According to HSE06, a neutral Al vacancy defect in GaAlSSe2 in Cc (30-site supercell, all Δμ = 0 relative to the elemental phases) has an E_form of 4.97 eV.
According to HSE06, a neutral Ga interstitial in GaAl4P4As in Cm (30-atom cell, from the pure elements) (remark: doubtful: it includes the strain energy of another functional's geometry) has an E_form of 3.95 eV.
At the PBEsol level, a neutral Ca vacancy in CaB2NbO6 in R-3 (40-atom cell, from the pure elements) shows an E_form of 3.02 eV.
At the r²SCAN level, a neutral Rb vacancy defect in RbLuO2 in P63/mmc (32-site supercell, all Δμ = 0 relative to the elemental phases) shows an E_form of 2.97 eV.
According to HSE06, a neutral Mo vacancy defect (site 1 of 2) in La3MoO6 in R-3 (40-site supercell, all Δμ = 0 relative to the elemental phases) (remark: not the ground state; doubtful: two programs disagree under PBEsol) has an E_form of 1.26 eV.
According to PET-OMat-S (machine-learned potential), a neutral As-on-Al antisite (site 1 of 2) in Ga6Al2P3As5 in Pm (32-atom cell, from the pure elements) has an E_form of 2.27 eV.
According to HSE06, a neutral Sb-on-Ta antisite defect in Ti2TaSb in P42/mmc (32-site supercell, all Δμ = 0 relative to the elemental phases) (remark: doubtful: it includes the strain energy of another functional's geometry) has an E_form of -0.30 eV.
According to PBEsol, a neutral La vacancy defect (site 1 of 3) in La3LuO6 in Pm (30-site supercell, all Δμ = 0 relative to the elemental phases) has an E_form of 11.30 eV.
According to r²SCAN, a neutral Rh vacancy defect in RhNi3Ge4 in Pm (32-site supercell, all Δμ = 0 relative to the elemental phases) has an E_form of 1.88 eV.
According to HSE06, a neutral Lu-on-K antisite defect in KLuO2 in R-3m (28-site supercell, all Δμ = 0 relative to the elemental phases) (remark: doubtful: it includes the strain energy of another functional's geometry) has an E_form of 2.65 eV.
According to rev-vdW-DF2, a neutral Pd vacancy defect (site 3 of 5) in Pd12AuIn3 in P4/mmm (32-site supercell, all Δμ = 0 relative to the elemental phases) (remark: doubtful: it includes the strain energy of another functional's geometry) has an E_form of 1.08 eV.
According to N12, a neutral S vacancy (site 3 of 3) in In7GaSe5S3 in P3m1 (48-atom cell, from the pure elements) (remark: doubtful: it includes the strain energy of another functional's geometry) has an E_form of 2.25 eV.
At the vdW-DF-cx level, a neutral native Li interstitial in Li2AgBiCl6 in R3 (30-site supercell, all Δμ = 0 relative to the elemental phases) (remark: doubtful: it includes the strain energy of another functional's geometry) shows an E_form of -1.15 eV.
At the PET-OMat-S (machine-learned potential) level, a neutral P-on-Pt antisite defect (site 1 of 4) in Ca2HfPt7P3 in I-4m2 (26-site supercell, all Δμ = 0 relative to the elemental phases) shows an E_form of 1.96 eV.
At the SCAN level, neutral O in an interstitial position in Ga3AlP2As2 in Amm2 (32-site supercell, all Δμ = 0 relative to the elemental phases) (remark: doubtful: it includes the strain energy of another functional's geometry) shows an E_form of -2.23 eV.
According to optB88-vdW, a neutral P vacancy defect (site 3 of 3) in InAl3P3As in Pmm2 (64-site supercell, all Δμ = 0 relative to the elemental phases) (remark: doubtful: it includes the strain energy of another functional's geometry) has an E_form of 4.24 eV.
At the HSE06 level, a neutral W-on-Y antisite in YWN3 in R3c (40-atom cell, from the pure elements) (remark: doubtful: it includes the strain energy of another functional's geometry) shows an E_form of 6.71 eV.
According to r2SCAN+D3(BJ)-ATM, a neutral Nb vacancy defect (4-fold site) in MgTiNb2O8 in C2 (24-site supercell, all Δμ = 0 relative to the elemental phases) has an E_form of 16.56 eV.
According to r²SCAN, a neutral Te vacancy defect (next to 3 Cd and 1 Hg) in Cd3HgTe4 in Pmm2 (32-site supercell, all Δμ = 0 relative to the elemental phases) has an E_form of 1.94 eV.
At the LDA level, a neutral H interstitial in MnFeNi2 in P4/mmm (32-atom cell, from the pure elements) (remark: doubtful: it includes the strain energy of another functional's geometry) shows an E_form of -0.42 eV.
According to SevenNet-0 (machine-learned potential), a neutral Sc vacancy defect (4-fold site) in Sc5CuS8 in F-43m (28-site supercell, all Δμ = 0 relative to the elemental phases) has an E_form of 6.06 eV.
According to HSE06, a neutral Ag vacancy defect in Pd5Ag2Te in I4mm (32-site supercell, all Δμ = 0 relative to the elemental phases) (remark: doubtful: it includes the strain energy of another functional's geometry) has an E_form of 0.87 eV.
At the LDA level, a neutral Cu vacancy (site 2 of 2) in Au2Cu in P-62m (27-atom cell, Au-rich) (remark: doubtful: it includes the strain energy of another functional's geometry) shows an E_form of 1.12 eV.
At the PBEsol level, a neutral Nb vacancy (site 1 of 2) in Ti4TaNb3C8 in C2/m (48-atom cell, from the pure elements) shows an E_form of 6.34 eV.